Calculated properties

SrMgAl (P4/nmm) by LDA -> formation energy -0.2 eV/atom
Zn2Sn2P3As (C2) by PET-MAD-S 1.6 (machine-learned potential) -> formation energy -0.3 eV/atom